Simulation summary

* t-Hf₀.₅Zr₀.₅O₂:K (P42/nmc) with 6.25% K on the cation sublattice and 4.69% charge-compensating V_O on the O sublattice, relaxed lattice parameters and positions (zero stress), one Hf₁₅Zr₁₅K₂O₆₁ SQS, no configurational averaging: LDA (remark: the same calculation in r2SCAN+rVV10 missed its lab check; the tetragonal cell is distorted, and is tetragonal only on average) ⟨ε^S⟩, static relative permittivity 28.9, lowest principal low-frequency permittivity at constant strain, electronic plus ionic 23.6, intermediate principal low-frequency dielectric constant at constant strain, ionic plus electronic 25.9, largest principal static εr at constant strain 37.2
* Ni(CH3N(CH2)CH2CH2N(CH3)CH3)Cl2 adsorbed on Al-terminated NiAl(100): r²SCAN+rVV10//rev-vdW-DF2 (remark: the same calculation in rev-vdW-DF2 missed its lab check) formation energy relative to Ni(s), CH₄(g), NH₃(g), HCl(g) and H₂(g) -0.11 eV
* amorphous Ga-Zn oxide (Ga:Zn = 1:1), O atom (bonded to 1 Ga and 2 Zn at 1.82 to 1.93 Å), defect-free, quenched sample 5: r²SCAN with semicore states (remark: such values missed their lab check; a learned potential made the glass; the sign means little, as η is near 1) electric quadrupole coupling constant C_Q of the O-17 nucleus -3.88 MHz
* wurtzite gallium nitride, K substitutional on Ga, charge -1, spin 1/2, about Cs symmetry, nucleus: K with 5 N at 2.33 to 3.12 Å, part of the defect, 2.33 Å from the atom with the most spin: HSE06 e²qQ/h of ³⁹K 4.72 MHz, η 0.14, atomic spin population (Voronoi partitioning) 0.043 electrons, s-projected spin magnetization within the atom's PAW sphere 0.001 electrons, l = 1 component of the spin population in the atom's PAW sphere 0.023 electrons, integrated d spin density inside the atomic PAW sphere 0.009 electrons
* gas-phase dipolar dissociation e⁻ + Nb(tBu)Cl₄ → NbCl₄⁻ + tBu⁺ + e⁻: r²SCAN-D4//ωB97X-D3(BJ) (remark: not checked against measurements) thermodynamic threshold energy at 0 K 5.47 eV
* baddeleyite-type hafnium oxide, Sn-Cu pair (Sn_Hf–Cuᵢ), charge -1, atom: Cu with 3 O at 1.95 to 2.07 Å, 1 Sn at 2.42 Å and 3 Hf at 2.71 to 2.85 Å, part of the defect: r2SCAN ground-state Bader charge of Cu 0.53 e
* amorphous SiO₂ with 4.1 × 10¹⁴ OH groups/cm², reaction O-SiMe2Cl* + H2O → O-SiMe2(OH)* + HCl (co-reactant's ligand exchange; following O-H* + SiMe2Cl2 → O-SiMe2Cl* + HCl; the grafted Si is bonded to one O of the surface), 1.45 nm² surface cell: HSE06-D3(BJ)//r²SCAN+rVV10 with a ωB97M-V cluster correction (remark: not checked against measurements; one patch of a glass that a learned potential made) reactant Ead (negative for exothermic adsorption) -0.48 eV, E_rxn (non-interacting reactants to non-interacting products) -0.10 eV, relative energy of the adsorbed product state before desorption (separated reactants = 0) -0.40 eV, ΔE for desorption of the volatile product 0.30 eV
* monoclinic ZrO2 [P21/c], Nb on Zr's site, charge 0, spin 1/2, about C1 symmetry, nucleus: Nb with 7 O at 2.00 to 2.27 Å, part of the defect and with the most spin: DD-PBE0 on HSE06 geometries (remark: transition-metal guests' couplings missed their lab check; the orbital term is left out, and may be large) axial part (A∥ − A_iso)/2 of the niobium-93 hyperfine tensor 111 MHz